## reaction of Mo(PF₃)₆(g) with Si₂H₆(g) to give MoSi₂(s), 6 PF₃(g) and 3 H₂(g)
r²SCAN+rVV10//rev-vdW-DF2 results
remark: this method missed its lab check, putting depositions too far uphill
reaction free energy with each gas at 1 bar (200 °C): -3.00 eV
reaction free energy with each gas at 1 bar (300 °C): -4.01 eV
reaction free energy with each gas at 1 bar (400 °C): -5.01 eV

## the gas-phase protolysis Ir(CH3O)F5 + CH3OH → Ir(CH3O)2F4 + HF
ωB97X-D3(BJ) results
transition-state entropy at 298 K and 1 bar (relative to the separated reactants, quartet path, step 2 of 2): -142.5 J/(mol K)
zero-point contribution to the transition-state enthalpy (relative to the separated reactants, quartet path, step 2 of 2): -8.3 kJ/mol

## non-crystalline In–Ga–Zn oxide with [In]:[Ga]:[Zn] = 1:4:1, O atom (of a hydroxyl; neighbours Ga at 1.85 Å (which has 4 O), Ga at 2.10 Å (5 O), In at 2.37 Å (5 O); H at 1.014 Å; 1.01 Å from the defect) at interstitial H (charge -1; as a hydroxyl; nearest metals Ga at 2.2 Å, Ga at 2.7 Å, Ga at 2.7 Å, Ga at 2.8 Å and In at 3.0 Å)
r²SCAN ΔSCF results
remark: a learned potential made the glass; metals trap two of the electrons, and in HSE06 such forms are almost never as stable as charge +1; includes a lasting rearrangement of the glass; without the cell's charged background, about 0.2 eV higher per unit of positive charge
core-level O 1s binding-energy shift (relative to its element's mean in the defect-free film): 0.55 eV

## NH₃-assisted hydrolysis of the Si–Si bond in the silicon cluster model SiH(OH)₂-SiH₃ in aqueous solution, 3 additional explicit water molecules, 1 M etchant, associative mechanism
r²SCAN-D4/SMD//B3LYP-D4 results
remark: this method missed its lab check; in ωB97M-V/SMD it lies below a neighboring minimum, so is no barrier from that side
Gibbs energy of the first transition state relative to the separated reactants (Si-O forms, 25 °C): 45.2 kJ/mol
Gibbs energy of the second transition state relative to the separated reactants (H transfer, 25 °C): 36.4 kJ/mol

## non-crystalline In–Ga–Zn oxide with [In]:[Ga]:[Zn] = 3:2:1, O atom (bonded to 1 In, 1 Ga and 2 Zn at 1.86 to 2.46 Å), pristine structure from quench run 4
LAK on r²SCAN geometries results
remark: such values missed their lab check; a learned potential made the glass
quadrupole coupling C_Q of ¹⁷O: 3.59 MHz

## Ti₂CN (I4₁/amd, no. 141), lanthanum diffusing by the vacancy mechanism, ordered compound, not a random alloy, X_Ti–V_Ti pair (X = migrating atom)
optB86b-vdW on r²SCAN geometries results
remark: not checked against measurements
solute-vacancy binding energy (positive if they attract): 0.55 eV

## diffusion of the interstitial N along the (101)[010] symmetric tilt grain boundary in θ-CuAl2
GGA-PBEsol results
remark: not checked against measurements; a lower structure of the clean boundary exists
migration barrier (along [010]): 2.44 eV
migration barrier (along [-101]): 2.44 eV
migration barrier in the easiest direction minus the bulk's: 0.88 eV
migration barrier in the easiest direction minus the bulk's, plus the segregation energy: 0.36 eV

## OH⁻ attack in water that cleaves the Ge–O bond of Ge(OH)₃-OSiH₃ (a molecular model of SiGe oxide), 6 additional explicit water molecules, 1 M etchant, associative mechanism
r²SCAN-D4/SMD//B3LYP-D4 results
remark: this method missed its lab check
Gibbs energy of the reactant complex relative to the separated reactants (25 °C): -21.9 kJ/mol
Gibbs energy of the first transition state relative to the separated reactants (Ge-O forms, 25 °C): 3.0 kJ/mol
Gibbs energy of the first intermediate relative to the separated reactants (adduct, 25 °C): -1.2 kJ/mol
Gibbs energy of the second intermediate relative to the separated reactants (adduct, 25 °C): -32.0 kJ/mol
Gibbs energy of the third transition state relative to the separated reactants (Ge-O breaks, 25 °C): -2.3 kJ/mol
Gibbs energy of the product complex relative to the separated reactants (25 °C): -28.1 kJ/mol

## hydroxylated (1̄11) surface of monoclinic HfO₂ with 2.3 terminal and 2.3 bridging OH groups per nm², O atom (bonded to N, and to Hf of the surface) of intact adsorbed Co(CO)3(NO), surface concentration Γ = 0.76 nm⁻²
r²SCAN on r²SCAN+rVV10 geometries results
remark: a bond of the surface opens
Bader charge of O (ground state): -0.65 e
Bader charge of O (with the core hole, counting its charge): -0.48 e
adsorbate's gain of Bader electrons with the core hole (which overstates the charge transfer): 0.21

## α-cristobalite SiO₂(101) with 4.9 NH₂ per nm², etch step (*O)3Si(NH2) + HF(g) + H2O(g) → (*O)2SiF(NH2) + *OH + H2O(g) (HF breaking the Si-O back bond, with H2O as the proton's relay), 1.63 nm² supercell
HSE06-D3(BJ)//r²SCAN+rVV10 with a ωB97M-V cluster correction results
remark: r2SCAN+rVV10 missed its lab check on barriers; a better way to the gas may need less; a lower path may exist; the surface is metastable, as it has a lower form
overall barrier (largest rise from any state to a later one, desorption included): 1.70 eV

## acetylacetone (enol) adsorbed on bare α-Al2O3(1-102), coverage 0.82 per nm², reacted: split into C5H7O2 (on Al) and H (on O), 1 O-H bond opened
ωB97M-V//r²SCAN+rVV10 results
remark: other products may be lower
reactive adsorption energy from the gas (negative if exothermic): -3.15 eV

## Al₃Ru₂ (I4/mmm, no. 139), freestanding (101) thin film (t = 0.66 nm), 11 atomic planes thick, aluminum outermost on each side, initially 0.58 Å from the aluminum plane beneath
PBEsol on rescaled r²SCAN geometries results
density of states at the Fermi level: 0.333 states/(eV atom)

## perovskite cell of 8 BaTiO₃ units with 6 of its barium atoms replaced by lead, single stress-free SQS cell, P4mm
r²SCAN+rVV10 results
remark: not checked against measurements
largest displacement of O from its ideal site: 0.04 Å

## the reaction Ru(C2H5)Cl(CO)3* + H* → RuCl(CO)3* + C2H6* on Al/Ru-terminated RuAl(110)
harmonic transition-state theory on RPBE//rev-vdW-DF2 results
log10 of the backward rate constant in s⁻¹ (300 °C, per site at unit coverages): -2.2

## amorphous gallium zinc oxide with an atomic Ga:Zn ratio of 5:1, O atom (bonded to 2 Ga and 1 Zn at 1.85 to 1.95 Å), pristine structure from quench run 6
r²SCAN with semicore states results
remark: such values missed their lab check; a learned potential made the glass
quadrupole coupling C_Q of ¹⁷O: 5.67 MHz

## α-gallium nitride, cadmium–zinc complex (Cd_Ga–Zn_Ga), charge -1, spin 1/2, about C1 symmetry, nucleus: Cd with 4 N at 2.15 to 2.22 Å, part of the defect, 2.22 Å from the atom with the most spin
DD-PBE0 on HSE06 geometries results
net spin on the atom (in its Voronoi cell): 0.041 electrons

## interstitial H in amorphous In-Mg oxide (In:Mg = 5:1), mean over samples
r²SCAN results
remark: a learned potential made the glass; not checked against measurements; the RPA puts such levels lower in energy; some of its traps are shallow in r2SCAN, and may ionise in a larger cell
transition level below conduction band (+1/-1, between each charge's most stable site): -1.08 eV

## platinum dialuminide (Fm3̄m, no. 225)
PBEsol on rescaled r²SCAN geometries results
remark: not checked against measurements
bulk ballistic conductance per area at 300 K (along [100]): 0.922 ×10¹⁵ S/m²

## aqueous-phase Si–O bond scission by HF + H₃O⁺ in the SiO₂ model cluster Si(OSiH₃)₂F-OSiH₃, 3 extra explicit H2O, [preassociated etchant] = 1 M, associative mechanism
DLPNO-CCSD(T)/CBS//B3LYP-D4 plus ωB97M-V/SMD solvation results
remark: this method missed its lab check; in ωB97M-V/SMD it lies below a neighboring minimum, so is no barrier from that side
Gibbs energy of the second transition state relative to the separated reactants (H transfer, 25 °C): 60.7 kJ/mol

## hafnon (hafnium silicate), fluorine–silicon complex (F_O–Si_Hf), charge 0, spin 1/2, about C1 symmetry, nucleus: Hf with 8 O at 2.05 to 2.30 Å, 3.17 Å from the atom with the most spin
HSE06 results
remark: the isotropic part lacks core polarization
principal ¹⁷⁷Hf hyperfine value (smallest in size): 1.65 MHz
principal ¹⁷⁷Hf hyperfine value (middle in size): 1.96 MHz
principal ¹⁷⁷Hf hyperfine value (largest in size): 2.34 MHz

## ZB Al₀.₇₅Sc₀.₂₅N containing 8.33% calcium and 8.33% titanium (cation basis), stress-free, Al₂₈Sc₁₂Ti₄Ca₄N₄₈ SQS supercell, one configuration
HSE06 on r²SCAN+rVV10 geometries results
remark: not checked against measurements
highest filled level relative to the wurtzite phase's (aligned at the anions): -0.12 eV
lowest empty level relative to the wurtzite phase's (aligned at the anions): -0.01 eV

## clean Co(0001) surface after uptake of 19.0 Cl atoms/nm², removal of one surface atom as CoCl2(g), surface unit cell of 0.63 nm²
rev-vdW-DF2//r²SCAN+rVV10 results
remark: not checked against measurements; a lower structure may exist; a rebuilt layer, which a real surface needn't reach; an upper bound; may include the layer's own relaxation
removal energy (at the easiest site found, with any ligands taken from the surface): 1.83 eV

## Ge(111) with 1 ML on-top Cl (one per top Ge) and 0.8 O/nm² adsorbed, reaction O(g) → O(surface), surface unit cell of 1.25 nm²
rev-vdW-DF2//r²SCAN+rVV10 results
remark: r2SCAN+rVV10 missed its lab check on metals; a rebuilt layer, which a real surface needn't reach
mean reaction energy (from zero up to this coverage): -4.48 eV

## polar orthorhombic (space group No. 29) ZrO₂ with Mg on 3.12% of cation sites, compensating V_O on 1.56% and uncompensated V_O on 3.12% of O sites, zero external stress, single Zr₃₁MgO₆₁ SQS cell, concerted ferroelectric switching via tetragonal geometry
r²SCAN+rVV10 results
remark: this method missed its lab check; real films switch at far lower fields
intrinsic coercive field from the path's steepest slope (forward): 7.2 MV/cm
intrinsic coercive field from the path's steepest slope (backward): 7.0 MV/cm